CO2 adsorbed on hydroxylated wurtzite ZnO(0001) with 5.6 bridging OH per nm², undissociated, 0.92 molecules/nm² by ωB97M-V//r2SCAN+rVV10 (remark: not checked against measurements; the slab has an unscreened polarization field; a bond of the surface opens) -> adsorbate binding energy E_b (more negative = stronger binding) -1.56 eV
amorphous oxide of In and Zn in the atomic ratio 1:5, O atom (bonded to 4 Zn; 3.43 Å from the defect) at an O vacancy (charge 0; the missing O was bonded to 4 Zn; nearest metals Zn at 1.7 Å, Zn at 1.8 Å, Zn at 1.9 Å, Zn at 2.1 Å and Zn at 3.2 Å) by LAK on r2SCAN geometries (remark: such values missed their lab check; a learned potential made the glass; it may ionize in a larger cell; the sign means little, as η is near 1) -> nuclear quadrupole coupling constant C_Q of ¹⁷O -1.56 MHz
indium gallium zinc oxide (InGaZnO4) (P2/m, no. 10), rhodium at the gallium position (Rh_Ga), Ga and Zn ordered in rows, charge -1, spin 1/2, about Cs symmetry, nucleus: Rh with 5 O at 2.07 to 2.25 Å, part of the defect and with the most spin by hybrid DFT (HSE06) -> net spin within the atom's Voronoi cell 0.811 electrons, spin-up minus spin-down s occupation in the atom's PAW sphere 0.008 electrons, atomic p spin population ρ_p (PAW sphere) 0.010 electrons, d-orbital spin population in the atom's PAW sphere 0.721 electrons
pristine monoclinic HfO2(-111), O atom (in C9H21O3Ti; bonded to C and Ti, and to Hf of the surface; one of 2 alike) of the adsorbed product of the step Ti(OiPr)4 → Ti(OiPr)3* + OiPr*, at a coverage of 0.76/nm² by PBEsol ΔSCF on r2SCAN+rVV10 geometries (remark: its lab check passed, but had no case like this; the product may have lower forms) -> O 1s BE (vs. E_vac of the adsorbate-free surface, one-point calibration to experiment) 537.00 eV, E_B(O 1s) − E_B(substrate O 1s) 1.34 eV
the aqueous cleavage of the Si-C bond of SiF3-CH2F (a cluster model of a low-k film, as made or after a plasma) by OH⁻, 3 further explicit waters, etchant at 1 mol/L, associative path by r2SCAN-D4/SMD//B3LYP-D4 (remark: this method missed its lab check) -> Δ‡G at 25 °C (greatest increase from the reactants or any preceding local minimum) 123.8 kJ/mol, log₁₀(k_TST/s⁻¹) per bond (25 °C, [etchant] = 1 M) -8.9
one adsorbed Co atom on an Zn(0001) substrate by r2SCAN+rVV10 (remark: the adatom is metastable, as it's lower once it enters or rearranges the surface; functionals disagree on its spin) -> distance to the closest Zn atom at the energetically most favorable site 2.36 Å, h_ad at the global-minimum site (zero at the clean surface's outermost atom) 1.67 Å, Bader charge in the most favourable adsorption site 0.01 e, absolute Hirshfeld spin moment of the adatom at its most stable site 2.17 μ_B
interstitial hydrogen in amorphous tin zinc oxide (Sn:Zn = 2:1), site-averaged by HSE06 (relaxed in HSE06) (remark: a learned potential made the glass; not checked against measurements; some of its traps are shallow in r2SCAN, and may ionise in a larger cell) -> relative energy of OH beside two trapped electrons with respect to the hydride (q = -1) -1.03 eV
rupture of the Si–N linkage of SiH(OH)2-NHSiH3, a molecular model of silicon nitride, by F⁻ together with NH4⁺ in aqueous medium, reactants plus 3 explicit H2O, preformed etchant complex conc. 1 M, associative mechanism by ωB97M-V/SMD//B3LYP-D4 (remark: this method missed its lab check; ωB97M-V's Si-N barriers are far below those from measured etch rates) -> gas-phase electronic contribution to ΔG‡ at 25 °C -57.5 kJ/mol, solvation part of ΔG_act (continuum model, T = 25 °C) 48.7 kJ/mol, zero-point energy contribution to the Gibbs free energy of activation at 25 °C 6.2 kJ/mol, thermal enthalpy term ΔH‡_therm of the Gibbs energy of activation at 25 °C -5.6 kJ/mol, −TΔS contribution to ΔG‡ at 25 °C 66.0 kJ/mol
fluorinated m-ZrO2(-111) with 18.0 F/nm², reaction Zr* + 4 F* + 3 Hacnac(g) → Zr vacancy + ZrF(acnac)3(g) + 3 HF(g) (acnac = 4-iminopent-2-en-2-olate) at a top Zr atom (originally bonded to 6 F; already out on the surface, 6.4 Å from its lattice site), rebuilt surface structure, A_cell = 1.33 nm² by ωB97M-V//r2SCAN+rVV10 (remark: r2SCAN+rVV10 missed its lab check on which materials etch; the last uptake includes an O atom's return to its site; the surface has many rebuilt forms, and lower ones may exist; the surface is metastable, as it has a lower form) -> overall reaction energy per removed atom 2.78 eV
amorphous In-Ga oxide (In:Ga = 3:1), O atom (bonded to 4 In; 3.43 Å from the defect) at an O vacancy (charge +2; the missing O was bonded to 4 In; nearest metals In at 2.1 Å, In at 2.2 Å, In at 2.4 Å, In at 2.6 Å and In at 3.5 Å) by DFT (r2SCAN) (remark: such values missed their lab check; a learned potential made the glass; the structure isn't a minimum in HSE06) -> nuclear quadrupole coupling constant C_Q of ¹⁷O -2.30 MHz, quadrupolar asymmetry 0.50
alpha-Al2O3, complex of fluorine at the oxygen position and gallium at the aluminum position (F_O–Ga_Al), charge 0, spin 1/2, about C1 symmetry, nucleus: Ga with 5 O at 1.93 to 2.25 Å, part of the defect and with the most spin by PBEsol on HSE06 geometries (remark: this charge is never the stable one) -> e²qQ/h for ⁶⁹Ga 13.1 MHz, net spin within the atom's Voronoi cell 0.430 electrons
single Ge vacancy in the near-interface region of GeO2 on (001)-oriented Ge, 3.5 Å from interface 1 into the Ge, bonded to 4 Ge atoms by HISS (remark: one site in one model; not converged with the cell's size; the same calculation in HSE06 missed its lab check) -> Hubbard U of the defect level, U_eff, with q = -3 as the middle charge state 0.34 eV
amorphous InGaZnO_x (In/Ga/Zn molar ratio 2/1/3), In atom (bonded to 6 O; 3.88 Å from the defect) at an O vacancy with one H 2.6 Å away (charge -1; as H on metal; the missing O was bonded to 3 In and 1 Zn; the metals nearest to the vacant site are In at 1.8 Å, Zn at 2.3 Å, In at 2.3 Å, In at 2.6 Å and Zn at 2.8 Å) by HSE06 on r2SCAN geometries (remark: such values missed their lab check, which had only other elements; a learned potential made the glass; it may ionize in a larger cell; metals trap two of the electrons, and in HSE06 such forms are almost never as stable as charge +1) -> C_Q (e²qQ/h) of ¹¹⁵In 236 MHz
substitutional Zr at the Ti site 3.1 Å below the Si/Ti-terminated TiSi(210) surface, axis convention b < c < a by RPBE on rescaled rev-vdW-DF2 geometries (remark: the same calculation in rev-vdW-DF2 missed its lab check on pure metals) -> energy to replace one titanium atom with zirconium using the elemental solids as reservoirs -0.16 eV, segregation energy E_seg with respect to the same type of site at a depth of 5.1 Å (negative if this site is favoured) -0.09 eV
penetration of atomic phosphorus into the aluminum-terminated (100) surface of RuAl, 1.4 P atoms/nm² coverage, out of the favoured surface site into the favoured site 2.15 to 4.3 Å below the surface by BEEF-vdW + harmonic transition-state theory on rescaled rev-vdW-DF2 geometries and vibrations (remark: not checked against measurements; the saddle leads to a state with a displaced host atom) -> log₁₀ k (T = 200 °C, k in s⁻¹) -32.1, log₁₀ k (T = 300 °C, k in s⁻¹) -24.4, log₁₀ k (T = 400 °C, k in s⁻¹) -19.0
4H-SiC, iron at the carbon position (Fe_C), 4H polytype, quasi-cubic (k) C site, charge state +1, 1 unpaired electron, Fe relaxed off-site into an interstitial-beside-vacancy configuration, no free-carrier scattering, 1×10²⁰ cm⁻³, direction-averaged by r2SCAN + T-matrix and Boltzmann transport (remark: this method missed its lab check on dopants that give free carriers; the defect's scattering is probably a little low; leaves out scattering by the defect's spin or reorientation; may not be converged in the phonon mesh) -> lattice thermal conductivity at 300 K with a boundary scattering length of 20 nm 22.0 W/(m K), lattice thermal conductivity at 300 K with a boundary scattering length of 100 nm 40.9 W/(m K), lattice thermal conductivity at 300 K with a boundary scattering length of 1000 nm 64.6 W/(m K)
threefold-coordinated In atom (two As neighbors, one O neighbor, one dangling bond) near the Al2O3/In-terminated InAs(001) interface, 0.7 Å into the InAs from interface 2, the lower cation-terminated (001) face of InAs against Al2O3, total charge +1, reaction: In-H + H on an anion → bare In + H2 by HSE06 + transition-state theory with a kT/h prefactor (remark: one path at one site in one model; not checked against measurements) -> lg(k_f/s⁻¹), ZPE-corrected, at 125 °C 4.4, lg(k_f/s⁻¹), ZPE-corrected, at 400 °C 8.1
Si(100)-(2×1), with one OH and one H on each dimer, and every OH on the same side of the row, Cl atom (in Cl2P; bonded to P; one of 2 alike) of reacted PCl3 (split into Cl2P (on Si) and Cl (on Si)), coverage 0.85 per nm² by r2SCAN+rVV10 (remark: the surface is metastable, as it has a lower form; other products may be lower) -> Cl–P bond length 2.08 Å, height above the topmost non-hydrogen atom of the adsorbate-free surface 1.3 Å
CH3C(CH2)OH(a) → CH3C(CH)OH(a) + H(a) on the Ir(100) facet by rev-vdW-DF2 -> d(C–H) at the transition state for the bond being cleaved 1.52 Å, magnitude of the TS imaginary frequency with the slab atoms held fixed 793 1/cm, net adsorbate charge at the transition state from Bader analysis -0.20 e, zero-point vibrational energy correction to the forward reaction barrier -0.13 eV
amorphous In-Ga-Zn oxide (In:Ga:Zn = 2:3:1), O atom (bonded to 2 Ga and 1 Zn; 2.47 Å from the defect) at interstitial H (charge +1; as a hydroxyl; nearest metals Ga at 2.5 Å, Ga at 2.6 Å, Ga at 2.6 Å, Zn at 2.7 Å and In at 2.8 Å) by DFT (r2SCAN) (remark: such values missed their lab check; a learned potential made the glass) -> nuclear quadrupole coupling constant C_Q of ¹⁷O 5.84 MHz, quadrupolar asymmetry 0.18
zinc-blende GaAs (F-43m), interstitial C, net spin 2 μB at charge 0 and 1 μB at charge -1 by HISS + one-dimensional multiphonon theory with HSE06 coupling (remark: the spin is unsure; one vibration describes it poorly; such values missed their lab check badly, and real capture can be far faster) -> electron-capture cross section of the 0 charge state at 300 K, direct multiphonon process 9.5e-16 cm²
the reactant complex of the gas-phase oxygen transfer MoBr4 + N2O → MoOBr4 + N2, triplet by ωB97X-D3(BJ) -> S_rel (298 K, 1 bar, separated reactants as zero) -126.3 J/(mol K), Hirshfeld fragment charge (first reactant) -0.10 e, integrated spin density on the atoms of reactant 1 1.99
hydroxylated monoclinic ZrO2(-111), with 4.5 bridging OH per nm², Al atom (in CH3AlCl; bonded to C and Cl, and to 2 O of the surface) of the adsorbed product of the step O-H* + AlMe2Cl → O-AlMeCl* + CH4, coverage 0.75 per nm² by PBEsol ΔSCF on r2SCAN+rVV10 geometries (remark: not checked against measurements; the product may have lower forms) -> Al 2p3/2 binding energy shift relative to Al bonded to 2 C and Cl in gas-phase AlMe2Cl -2.46 eV
an extra Ni atom in hydrogenated amorphous silicon, with 10% H, charge -1, Fermi level at mid-gap, mean over cells' lowest sites by PBEsol on r2SCAN geometries (remark: not checked against measurements; a learned potential made the glass; charge or spin leaves the guest in some cells; the glass settled further in some cells) -> solution energy with bulk nickel as the reference state -0.26 eV, solution energy referenced to the isolated Ni atom -5.72 eV
activated complex for oxygen diffusion into the (0001) face of ruthenium, most weakly held atom of an adsorbed O layer, 15.7 atoms per nm² (9 per cell), remainder left on the surface, between the shallow (≤ 2.15 Å) and deeper (2.15–4.3 Å) minima, both lowest-energy sites by rev-vdW-DF2 -> lower transverse-mode frequency of oxygen in the rigid-lattice approximation 693 1/cm, higher frequency of the two O modes orthogonal to the reaction coordinate in a rigid host 729 1/cm
Mo(110) with no preadsorbed species, band of the antisymmetric stretch of H bonded to Mo and Si (mixed with the symmetric stretch of H bonded to Mo and Si; 2 modes per cell) at the reacting site before the step SiH3* → SiH2* + H* (earlier: SiH4 dissociates at its bond to H), lateral cell size 1.1 nm² by r2SCAN+rVV10 -> portion of the band attributable to the stated motion 60 %
amorphous-phase La2Si2O7, reaction Si-O + HF → Si-F + H-O of one molecule with one Si-O bond, minimum over the sampled bonds of this type by r2SCAN on r2SCAN+rVV10 geometries (remark: the same calculation in r2SCAN+rVV10 missed its lab check on reaction energies; a learned potential made the glass; the search is unsure in glasses with a metal) -> reaction energy relative to the gas-phase molecule and the pristine glass (negative = exothermic) -1.17 eV
hydroxyl-terminated hexagonal La2O3(0001) with a surface OH density of 10.0 nm⁻², reaction O-H* + O-AlMeCl* → (O)2AlCl* + CH4 (later ligand exchange; following O-H* + AlMe2Cl → O-AlMeCl* + CH4; the grafted Al is bonded to one O and one OH of the surface), 1.20 nm² slab cell by RPBE//r2SCAN+rVV10 (remark: r2SCAN+rVV10 missed its lab check on barriers) -> barrier height 1.66 eV, reverse activation energy from the adsorbed products 1.05 eV
amorphous oxide of In and Ga in the atomic ratio 1:2, hydroxyl's O at interstitial H (charge +1) by r2SCAN ΔSCF (remark: a learned potential made the glass; without the cell's charged background, about 0.2 eV higher per unit of positive charge; some sites aren't minima in HSE06; some sites include a lasting rearrangement of the glass) -> O 1s core-level shift (CLS) averaged over 32 sites and referenced to the mean O binding energy in the defect-free film 1.31 eV, shift in O 1s core-electron binding energy (ΔCEBE) from the O average of the film without defects, minimum of 32 sites 0.61 eV, O 1s core-level shift (CLS) from the mean O 1s BE of the defect-free film, maximum across 32 sites 2.40 eV, avg. ΔBE(O 1s) (7 sites bonded to 2 Ga, vs. mean O BE of the defect-free film) 1.60 eV, O 1s core-level shift (CLS) from the mean O 1s binding energy of the defect-free film, averaged over the 7 sites with 2 In and 1 Ga nearest neighbours 1.22 eV, O 1s core-level shift (CLS) from the mean O 1s binding energy of the defect-free film, averaged over the 10 sites with 1 In and 1 Ga nearest neighbours 1.30 eV
tungsten nitride (W2N) (I4_1/amd, no. 141), silicon at the nitrogen position (Si_N) by optB86b-vdW on r2SCAN geometries (remark: not checked against measurements; the host's order may not be its lowest) -> Si impurity formation energy, referenced to bulk Si and N2 4.72 eV
3C-GaP, complex of zinc at the gallium position and a phosphorus-site vacancy (Zn_Ga–V_P), charge 0, atom: Zn with 3 P at 2.29 Å, part of the defect by PBEsol ΔSCF on r2SCAN geometries (remark: such values missed their lab check, which had only other elements; one k-point can split like atoms by about 0.3 eV) -> ΔE_B(Zn 2p) relative to Zn_Ga (q = -1) 0.78 eV
C-type Y2O3, complex of fluorine at the oxygen position and the hydrogen interstitial (F_O–H_i), charge 0, C1 symmetry, local vibrational mode: the 3rd highest of 3 by RPBE at r2SCAN's lattice -> harmonic frequency calculated in the 80-atom host supercell with one k-point 947 1/cm